a free-standing (001) film of 3 cation layers cut from polar orthorhombic (Pca21) Hf0.5Zr0.5O2, polar axis c, Hf and Zr in alternate planes, bare | r²SCAN+rVV10 (remark: the same calculation in HSE06 missed its lab check; it may have no barrier to the lower form; only metastable; the k-mesh can miss a band edge) | ionisation potential from the bulk valence band maximum at the positively polarised face: 6.32 eV | IP (bulk VBM, P⁻ surface): 8.70 eV
a free-standing (010) film of 12 cation layers cut from monoclinic (P21/c) HfO2, bare | one-shot HSE06 on r²SCAN+rVV10 orbitals and geometries (remark: not checked against measurements; the k-mesh can miss a band edge) | ionisation potential averaged over the two faces: 9.00 eV | mean electron affinity of the two faces: 3.50 eV | calculated bandgap energy (counting any surface states): 5.5 eV
freestanding ZrO2 membrane with (010) faces and 6 cation layers, derived from the monoclinic P21/c polymorph, biaxial strain ε = +1.5%, bare surfaces | HSE06 on r²SCAN+rVV10 geometries (remark: this method missed its lab check; the k-mesh can miss a band edge) | average bulk-referenced IP of the two surfaces: 8.78 eV